[G0W0 from HSE06] K2Fe4O7 in P-31m: spin-conserving E_g^dir (G0W0/HSE06) = 4.15 eV, spin splitting of the conduction band edge (HSE06+G0W0) = 0.00 eV, HSE06+G0W0 band gap = 4.07 eV, valence band edge spin splitting (HSE06+G0W0) = 0.00 eV; vs measured: optical gap 1.44 eV (powder, UV-visible diffuse reflectance)
[G0W0 from HSE06] tetragonal Ti4O5 in I4/m: spin-conserving E_g^dir (G0W0/HSE06) = 1.62 eV, spin splitting of the conduction band edge (HSE06+G0W0) = 0.00 eV, HSE06+G0W0 band gap = 0.64 eV, valence band edge spin splitting (HSE06+G0W0) = 0.00 eV
[G0W0 from HSE06] AlVO3 in R-3: spin-conserving E_g^dir (G0W0/HSE06) = 3.49 eV, spin splitting of the conduction band edge (HSE06+G0W0) = 0.00 eV, HSE06+G0W0 band gap = 3.43 eV, valence band edge spin splitting (HSE06+G0W0) = 0.00 eV
[G0W0 from HSE06] NiTeO4 in P21/c: spin-conserving E_g^dir (G0W0/HSE06) = 3.37 eV, spin splitting of the conduction band edge (HSE06+G0W0) = 0.00 eV, HSE06+G0W0 band gap = 3.34 eV, valence band edge spin splitting (HSE06+G0W0) = 0.00 eV